We ran PBEsol+D3(BJ) on a neutral In vacancy (site 2 of 2) in In2GaAl3P6 (space group P3m1) (36-atom cell) (remark: doubtful) and found that its total spin magnetic moment of the cell is 1.003 μ_B.